Simulation summary

r2SCAN run on low-density amorphous InGaZnO4 (5.24 g/cm³), Zn atom (bonded to 4 O; 2.69 Å from the defect) at interstitial H (charge +1; as a hydroxyl; nearest metals Ga at 2.4 Å, Zn at 2.7 Å, Zn at 2.9 Å, Zn at 2.9 Å and Ga at 3.1 Å) (remark: such values missed their lab check; a learned potential made the glass) finished: C_Q(⁶⁷Zn) = 30.3 MHz, η_Q = 0.63